{"compound": "CaPd5", "space_group": "P6/mmm", "method": "PET-OMAD-S (machine-learned potential)", "remark": "without LO-TO splitting", "highest Γ-point phonon frequency [cm⁻¹]": 283}
{"compound": "alpha-Sr3P2O8", "space_group": "No. 166", "system": "ε_[11-20] = -1%, uniaxial", "method": "MACE-MPA-0+D3(BJ) (machine-learned potential)", "E_strained − E_unstrained [meV per atom]": 0.461, "uniaxial tensile stress (negative in compression) [GPa]": -1.151}
{"compound": "LiBaBi", "space_group": "No. 187", "method": "GGA-PBE", "remark": "without LO-TO splitting", "highest Γ-point phonon frequency [cm⁻¹]": 316}
{"compound": "WMo2Pt6", "space_group": "C2/m", "system": "-2.4% uniaxial strain along [001]", "method": "PET-OMat-S (machine-learned potential)", "volume per atom [Å³/atom]": 15.2}
{"compound": "defect chalcopyrite ZnGa2S4", "system": "-1% (001) biaxial strain", "method": "HSE06@PBE", "calculated bandgap energy [eV]": 3.49}
{"compound": "GaAl2P3", "space_group": "No. 119", "system": "-2% (100) biaxial strain", "method": "MACE-MPA-0 (machine-learned potential)", "E_strained − E_unstrained [meV per atom]": 9.126, "average of the two in-plane principal stresses (tension taken as positive) [GPa]": -3.537}
{"compound": "MgAg4Cd2Sn", "space_group": "R-3m", "system": "-1% uniaxial strain along [0001]", "method": "GGA-PBE", "DOS near EF (about ±0.2 eV) [states/eV per atom]": 0.269, "E_strained − E_unstrained [meV per atom]": 0.703, "uniaxial tensile stress (negative in compression) [GPa]": -0.814}
{"compound": "Cd2In3GaO8", "space_group": "No. 166", "system": "+1.6% (0001) biaxial strain", "method": "GGA-PBE", "lattice constant a [Å]": 6.629, "c-axis lattice parameter [Å]": 15.44, "mass density [g/cm³]": 6.505, "average nearest-neighbor distance ⟨dNN⟩ [Å]": 2.135, "shortest O–neighbor distance in the first coordination shell [Å]": 2.078, "longest center-to-vertex distance in the O coordination polyhedron [Å]": 2.258}